Formula & Method & Remark & ΔH$_{rxn}$(298 K) [eV] \\
\hline
MoSi2(s) formation via Mo(CO)6(g) + 2 SiH3N(CH3)2(g) → MoSi2(s) + 2 CH3NCH2(g) + 6 CO(g) + 4 H2(g) & ωB97M-V with measured sublimation enthalpies and rev-vdW-DF2's formation energy of the solid & this method missed its lab check & 3.29 \\
reaction 5 TiCpCl3(g) + 27/2 Si2Cl6(g) + 5/2 H2(g) → Ti5Si3(s) + 24 SiCl4(g) + 5 CpH(g) & CCSD(T) with measured sublimation enthalpies and rev-vdW-DF2's formation energy of the solid & - & 2.71 \\